Simulation summary

Crystal, Space group, Functional, Remark, Result
Ag2HgSiS3Te, #8, r²SCAN+D3(BJ)-ATM, -, directionally averaged hole effective mass (harmonic mean) 0.727 m_e
RbPbSbBr2Cl4, #5, revTPSS, -, directionally averaged hole effective mass (harmonic mean) 3.805 m_e
ordered In0.2Sc0.2Al0.6N, #160, r2SCAN meta-GGA, -, directionally averaged hole effective mass (harmonic mean) 0.802 m_e
ordered In0.5Al0.5N, #156, PBEsol+D3(BJ), -, directionally averaged hole effective mass (harmonic mean) 0.401 m_e
Hg2SiSeS3, P1, PBEsol+D3(BJ), -, directionally averaged hole effective mass (harmonic mean) 0.740 m_e
Li2GeSe3, #44, r²SCAN+SOC, -, directionally averaged hole effective mass (harmonic mean) 0.970 m_e
LiBiOSe, #129, rVV10, -, directionally averaged hole effective mass (harmonic mean) 0.696 m_e; shear modulus (VRH average) 31.33 GPa; E_VRH 80.61 GPa; elastic stiffness c11 122.8 GPa; elastic stiffness c12 50.33 GPa
ordered CdS0.75Te0.25, #31, GGA-PBEsol, -, directionally averaged hole effective mass (harmonic mean) 0.271 m_e; shear modulus (VRH average) 16.05 GPa; E_VRH 43.88 GPa; Γ-point frequency of the computational cell's topmost phonon branch 284.0 1/cm; polycrystalline Poisson's ratio ν (Hill average) 0.367; vL (polycrystal) 3.829 km/s
dicadmium stannate (Cd2SnO4), #12, r2SCAN meta-GGA, -, directionally averaged hole effective mass (harmonic mean) 1.537 m_e
ordered Ba0.75Ca0.25Te, #65, GGA-PBEsol, -, directionally averaged hole effective mass (harmonic mean) 0.345 m_e; shear modulus (VRH average) 18.85 GPa; E_VRH 47.67 GPa; polycrystalline Poisson's ratio ν (Hill average) 0.265; vL (polycrystal) 3.398 km/s
MgCdHgSe3, #44, r2SCAN meta-GGA, -, directionally averaged hole effective mass (harmonic mean) 0.266 m_e
BaSrLaTaO6, Cm, GGA-PBEsol, doubtful, directionally averaged hole effective mass (harmonic mean) 3.187 m_e
SrTeF6, #225, WC, -, directionally averaged hole effective mass (harmonic mean) 1.101 m_e
Li4Mg2Cd2BiSb3, Fmm2, r2SCAN meta-GGA, -, directionally averaged hole effective mass (harmonic mean) 0.181 m_e; Γ-point frequency of the computational cell's topmost phonon branch 318.3 1/cm; energy relative to the composition-weighted average of Li2MgCdBi2 and Li2MgCdSb2 in their P-4m2 forms 1.375 meV atom⁻¹
Ca4NBiTe, #63, GGA-PBEsol, -, directionally averaged hole effective mass (harmonic mean) 0.216 m_e; shear modulus (VRH average) 30.24 GPa; E_VRH 74.90 GPa; polycrystalline Poisson's ratio ν (Hill average) 0.238; vL (polycrystal) 4.326 km/s
AgSnI3, #1, GGA-PBEsol, doubtful, directionally averaged hole effective mass (harmonic mean) 0.637 m_e